{"formula": "amorphous multicomponent oxide with In, Ga and Zn cations in a mole ratio of 1:4:1", "case": "O atom (bonded to 1 In and 3 Zn; 3.62 Å from the defect) at interstitial H (charge -1; as H on metal; nearest metals Ga at 1.6 Å, Zn at 2.4 Å, Ga at 2.8 Å, Zn at 2.9 Å and Ga at 3.0 Å)", "xc": "r2SCAN", "remark": "such values missed their lab check; a learned potential made the glass; usually not the lowest form at this charge", "C_Q(¹⁷O) [MHz]": 2.17, "electric field gradient asymmetry parameter": 0.62}
{"formula": "bulk SiGe (F-43m) in which 3.12% of the germanium sites are occupied by selenium (impurity density 7.3×10²⁰ cm⁻³)", "case": "periodically doped ordered alloy, neutral impurities, r2SCAN cell parameters from before doping, excluding SOC", "xc": "LAK on r2SCAN geometries", "remark": "not checked against measurements; its carriers are neither clearly free nor bound; the conduction band edge is ill-defined", "energy of the lowest split conduction-band-edge level in the doped crystal relative to the undoped edge [eV]": -0.302, "spectral weight of the lowest CBM-derived level [%]": 44, "conduction band edge shift ΔEc on doping (second-lowest split level) [eV]": -0.010, "unfolded spectral weight of the second-lowest component of the split conduction band minimum [%]": 23, "energy shift upon doping of the third-lowest level of the split conduction band minimum [eV]": 0.228, "spectral weight of level 3 (third-lowest in energy) of the split conduction band edge [%]": 31}
{"formula": "β-Si3N4(10-10) with 4.5 NH2 and 4.5 NH per nm²", "case": "Cl atom (bonded to B; accepting 2 H bonds from N; one of 3 alike) of intact adsorbed BCl3, coverage 0.76 per nm²", "xc": "PBEsol ΔSCF on r2SCAN+rVV10 geometries", "remark": "not checked against measurements", "Cl 2p3/2 binding energy minus that of Cl bonded to B in gaseous BCl3 [eV]": -3.22}
{"formula": "an interstitial O2 molecule in amorphous In-Ga-Zn oxide (In:Ga:Zn = 2:1:2)", "case": "mean over sites beside voids", "xc": "r2SCAN", "remark": "a learned potential made the glass; not checked against measurements, and a related check on crystals missed", "(0/2-) level's depth below the conduction band minimum [eV]": 0.25, "(0/-) level's depth below the conduction band minimum [eV]": 0.32, "(-/2-) level's depth below the conduction band minimum [eV]": 0.14}